We ran PBEsol on rescaled r2SCAN geometries on a freestanding (110) thin film (t = 2.96 nm) of rhodium (Fm3̄m) (number of atomic layers N = 22) (remark: functionals differ widely on its moments) and found that its maximum atomic magnetic moment is 0.00 μ_B.

When a free-standing wire, 0.45 nm across and running along [110], of Os-Al compound OsAl (Pm3̄m) (Al₃Os₂ per period, 5 atoms in total) is calculated with RPBE on rescaled r2SCAN geometries (remark: partly reconstructed from the ideal cut), the maximum atomic magnetic moment is 0.18 μ_B, the min. on-site moment μ_min (negative if antiparallel to μ_max) is 0.01 μ_B and the Σμ_i over all atoms in the 5-atom cell is 0.29 μ_B.

We ran r2SCAN on a freestanding (110) thin film (t = 0.48 nm) of hafnium nitride (Fm3̄m) (number of atomic layers N = 3) (remark: magnetic here, unlike the bulk, perhaps spuriously) and found that its maximum atomic magnetic moment is 0.36 μ_B, its min. on-site moment μ_min (negative if antiparallel to μ_max) is -0.01 μ_B and its Σμ_i over all atoms in the 6-atom cell is 0.73 μ_B.

We ran RPBE on rescaled r2SCAN geometries on a free-standing wire, 0.62 nm across and running along [111], of zirconium nitride (Fm3̄m) (Zr₁₀N₁₀ per period, 20 atoms in total) and found that its maximum atomic magnetic moment is 0.34 μ_B, its min. on-site moment μ_min (negative if antiparallel to μ_max) is -0.01 μ_B and its Σμ_i over all atoms in the 20-atom cell is 2.19 μ_B.

We ran PBEsol on rescaled r2SCAN geometries on a free-standing 1.88 nm thick (101) film of Os2Al3 (I4/mmm) (31 atomic layers, both faces Al-terminated and cut 0.59 Å above the next Al layer) (remark: functionals differ widely on its moments) and found that its maximum atomic magnetic moment is 0.00 μ_B.

We ran RPBE on rescaled r2SCAN geometries on a freestanding (111) thin film (t = 0.76 nm) of cobalt monosilicide (P2₁3) (12 atomic layers, inequivalent faces, top face Co-terminated and cut 0.71 Å above the next Si layer, with an ordered O overlayer of 3 atoms/nm² on the top face) (remark: functionals differ widely on its moments) and found that its maximum atomic magnetic moment is 0.62 μ_B, its min. on-site moment μ_min (negative if antiparallel to μ_max) is -0.40 μ_B and its Σμ_i over all atoms in the 25-atom cell is 4.21 μ_B.

When (0001) cleavage of zirconium (P6₃/mmc) (cleaved between atomic layers spaced 2.58 Å apart) is calculated with r2SCAN (remark: r2SCAN probably overstates the clean faces' magnetism), the max. atomic magnetic moment (rigid opening displacement δ = 1.4 Å) is 0.10 μ_B, the max. atomic magnetic moment (rigid opening displacement δ = 1.9 Å) is 0.21 μ_B, the max. atomic magnetic moment (rigid opening displacement δ = 2.6 Å) is 0.29 μ_B, the max. atomic magnetic moment (rigid opening displacement δ = 3.6 Å) is 0.36 μ_B and the max. atomic magnetic moment (rigid cleavage, fully separated) is 0.40 μ_B.

We ran RPBE on rescaled r2SCAN geometries on a free-standing 0.75 nm thick (101) film of W2N (I41/amd) (12 atomic layers, both faces W-terminated and cut 0.94 Å above the next N/W layer) (remark: functionals differ widely on its moments) and found that its maximum atomic magnetic moment is 0.10 μ_B, its min. on-site moment μ_min (negative if antiparallel to μ_max) is -0.02 μ_B and its Σμ_i over all atoms in the 12-atom cell is 0.20 μ_B.

When a freestanding (0001) thin film (t = 0.46 nm) of titanium (P6₃/mmc) (number of atomic layers N = 2) is calculated with r2SCAN (remark: magnetic here, unlike the bulk, perhaps spuriously), the maximum atomic magnetic moment is 1.06 μ_B, the min. on-site moment μ_min (negative if antiparallel to μ_max) is -1.06 μ_B and the Σμ_i over all atoms in the 2-atom cell is 0.00 μ_B.

We ran RPBE on rescaled r2SCAN geometries on a free-standing wire, 0.82 nm across and running along [101̄0], of niobium disilicide (P6₂22) (Nb₁₀Si₂₀ per period, 30 atoms in total) (remark: its moments gain little, and may vanish with more k-points) and found that its maximum atomic magnetic moment is 0.14 μ_B, its min. on-site moment μ_min (negative if antiparallel to μ_max) is 0.00 μ_B and its Σμ_i over all atoms in the 30-atom cell is 1.04 μ_B.